h-BN (space group P63/mmc), interstitial Al; HSE06 hybrid DFT (remark: this charge state isn't settled); distance from the Al atom to its nearest neighbour, N (charge -2) 1.86 Å
α-Si3N4 (space group P31c), Al on Si's site, on the 6c site with 4 N neighbours at a mean 1.73 Å; HSE06 hybrid DFT; distance from the Al atom to its nearest neighbour, N (charge 0) 1.79 Å; displacement of the Al atom from the lattice site (charge 0) 0.07 Å
Si2CN4 (space group Aea2), interstitial Al; DD-RSH-CAM; distance from the Al atom to its nearest neighbour, N (charge -4) 1.90 Å